Computed values

At the DFT-PBEsol level, the clean m-HfO2(-111) surface with an adsorbed Ir_5 cluster (most stable structure located, not reacted with the substrate) (remark: the same calculation in r2SCAN+rVV10 missed its lab check) shows an energy per atom relative to the bulk metal of 2.57 eV and a binding energy per atom against free atoms (positive if bound) of 5.80 eV. At the DFT-PBEsol level, Cu_3 on Si(111):CH3, one CH3 per outermost Si atom (most stable structure located, not reacted with the substrate) (remark: the same calculation in r2SCAN+rVV10 missed its lab check; may include a change of the surface itself) shows an energy per atom relative to the bulk metal of 2.40 eV and a binding energy per atom against free atoms (positive if bound) of 1.67 eV. At the RPBE level, the clean Ti-terminated TiN(111) surface with an adsorbed Rh_6 cluster (most stable structure located, not reacted with the substrate) (remark: the same calculation in r2SCAN+rVV10 missed its lab check; a larger cell may hold a lower, longer shape; the slab's magnetism may be an artefact) shows an energy per atom relative to the bulk metal of -0.81 eV, a binding energy per atom against free atoms (positive if bound) of 5.80 eV, an energy to split into adsorbed clusters of 4 and 2 atoms of -0.09 eV and an energy to split into adsorbed clusters of 3 and 3 atoms of -0.14 eV. According to DFT-PBEsol, a supported Mo6 cluster on low-cristobalite SiO2(101) covered with OSiMe3 at 2.4 groups/nm² and OH at 2.4 groups/nm² (most stable structure located, not reacted with the substrate) (remark: the same calculation in r2SCAN+rVV10 missed its lab check; may include a change of the surface itself; an atom lies within the surface; rests on an intact structure that is metastable against reacting with the surface) has an energy per atom relative to the bulk metal of 2.98 eV, a binding energy per atom against free atoms (positive if bound) of 4.14 eV, an energy to split into adsorbed clusters of 4 and 2 atoms of 5.39 eV and an energy to split into adsorbed clusters of 3 and 3 atoms of 7.34 eV. According to rev-vdW-DF2, 5-atom rhodium cluster on an unsupported MoS2 monolayer with one out of 16 upper-layer S atoms missing (most stable structure located, not reacted with the substrate) (remark: the same calculation in r2SCAN+rVV10 missed its lab check) has an energy per atom relative to the bulk metal of 1.68 eV and a binding energy per atom against free atoms (positive if bound) of 4.43 eV. At the rev-vdW-DF2 level, a 3-atom Ru cluster on Si0.5Ge0.5(100)-(2×1), with one H on each dimer atom (lowest form found, including any reaction with the surface) (remark: the same calculation in r2SCAN+rVV10 missed its lab check; may include a change of the surface itself; an atom lies within the surface; it reacts with the surface, and a lower structure may well be missing) shows an energy per atom relative to the bulk metal of 1.46 eV and a binding energy per atom against free atoms (positive if bound) of 5.70 eV.